Simulation summary

## PrNi5B2 (Immm, #71)
r2SCAN results
cell volume per atom: 12 Å^3/atom

## Ti3Ge (I-4, #82)
LDA results
cell volume per atom: 16 Å^3/atom